Crystal & Symmetry & Case & Functional & Result \\
\hline
In3Ga5Te3Se5 & P3m1 & -0.8% biaxial strain in the (11-20) plane & PBE+D3(BJ) & strain normal to the (11-20) plane 0.430 % \\
FeRh2Pd & P4mm, tetragonal & - & PBE & density 10.92 g/cm³; mean distance to the nearest neighbour 2.655 Å; lattice constant a 2.718 Å; lattice constant c 7.579 Å; mean distance from the Rh site to its 12 nearest neighbours 2.711 Å \\